DFT results

Q: What does r²SCAN give for Zr6Al2BC (Fm-3m) (1 + 1 superlattice)?
A: The average volume per atom is 19.0 Å^3/atom.

Q: What does optB86b-vdW give for Ba2Mg4CoPt (Amm2, orthorhombic) (m/n superlattice, m = 1, n = 1)?
A: The DOS within ~0.4 eV of EF is 0.788 states/eV per atom and the largest on-site spin moment is 0.003 μB.

Q: What does MACE-MPA-0 (machine-learned potential) give for Ti8CoIr (P2_1/m, monoclinic) (m/n superlattice, m = 2, n = 2)?
A: The E_form is -0.31 eV atom⁻¹.

Task: estimate the PBEsol result for BaFeCoP2 (I-4m2).
Answer: average volume per atom 17.1 Å^3/atom